First-principles data

* dried amorphous SiO2, with strained, exposed Si and 1.4 free OH per nm², C atom (bonded to 3 H and C) of intact adsorbed acetic acid, coverage 0.69 per nm²: HSE06 ΔSCF on r²SCAN+rVV10 geometries (remark: not checked against measurements; one small patch, and a learned potential made the glass; the surface is metastable, as it has a lower form; at best metastable, as a reacted form is lower) core-level C 1s binding-energy shift (relative to C bonded to 3 H and C in gaseous AcOH) 0.86 eV
* pristine Ru(0001), C atom (bonded to 3 H and C, and to Ru of the surface) of intact adsorbed acetylacetone (enol), adsorbate coverage of 0.99 per nm²: RPBE ΔSCF on r²SCAN+rVV10 geometries (remark: not checked against measurements) core-level C 1s binding-energy shift (relative to C bonded to 3 H and C in gaseous Hacac, 1.50 Å from its heavy neighbour, after adding the adsorbate-free surface's work function) -0.95 eV
* surface-hydroxylated m-HfO₂(1̄11) (2.3 OH_t and 2.3 OH_br per nm²), C atom (in C5H5Ru; bonded to H, 2 C and Ru; one of 5 alike) of the adsorbed product of the step O-H* + RuCp2 → O-Ru(C5H5)* + CpH, adsorbate coverage of 0.76 per nm²: r²SCAN ΔSCF on r²SCAN+rVV10 geometries (remark: not checked against measurements; the product may have lower forms) core-level C 1s binding-energy shift (relative to C bonded to H, 2 C and Ru in gaseous RuCp2) -0.08 eV, initial-state part of the C 1s shift (relative to C bonded to H, 2 C and Ru in gaseous RuCp2) 0.97 eV, final-state (screening) part of the C 1s shift (relative to C bonded to H, 2 C and Ru in gaseous RuCp2) -1.05 eV
* Mo(110)-(2×1)-O (θ = 1/2, 3-fold hollow sites), C atom (in CH3O; bonded to 3 H and O) of reacted SiMe3(OMe) (split into C3H9Si (on O) and CH3O (on Mo)), adsorbate coverage of 0.89 per nm²: PBEsol ΔSCF on r²SCAN+rVV10 geometries (remark: not checked against measurements; other products may be lower) core-level C 1s binding-energy shift (relative to C bonded to 3 H and O in gaseous SiMe3(OMe), after adding the adsorbate-free surface's work function) -0.82 eV
* pristine α-Al₂O₃(0001), C atom (bonded to 3 H and Ga; C-Ga 1.98 Å) of intact adsorbed GaMe3, adsorbate coverage of 0.73 per nm²: r²SCAN ΔSCF on r²SCAN+rVV10 geometries (remark: not checked against measurements; at best metastable, as a reacted form is lower) core-level C 1s binding-energy shift (relative to C bonded to 3 H and Ga in gaseous GaMe3) -0.45 eV, initial-state part of the C 1s shift (relative to C bonded to 3 H and Ga in gaseous GaMe3) 0.66 eV, final-state (screening) part of the C 1s shift (relative to C bonded to 3 H and Ga in gaseous GaMe3) -1.11 eV
* OH- and H-passivated Si(100)-2×1 (one of each per dimer, OH lining one side of the row and H the other), C atom (in C11H24N3Zr; bonded to 3 H and N; C-N 1.47 Å; one of 4 alike) of reacted ZrCp(NMe2)3 (turned into C11H24N3Zr (with H from the slab, on O)), adsorbate coverage of 0.85 per nm²: HSE06 ΔSCF on r²SCAN+rVV10 geometries (remark: not checked against measurements; other products may be lower) core-level C 1s binding-energy shift (relative to C bonded to 3 H and N in gaseous ZrCp(NMe2)3) -0.35 eV